First-principles data

DFT-PBEsol run on orthorhombic V5Ir (Cmmm) finished: density of states within about 0.2 eV of the Fermi energy = 0.775 states/eV per atom
vdW-DF-C09 run on VRh3 (Pm-3m), -1.6% biaxial strain in the (001) plane (remark: doubtful: the average over energy may be far from the value at the Fermi level itself, and can even change the other way) finished: density of states within about 0.2 eV of the Fermi energy = 0.589 states/eV per atom
DFT-r2SCAN run on IrAl2 (Fm-3m) finished: bulk elastic modulus = 153 GPa
rMS-RPBEl run on Ti5Mg3 (Cmmm) finished: E_f = 0.21 eV atom⁻¹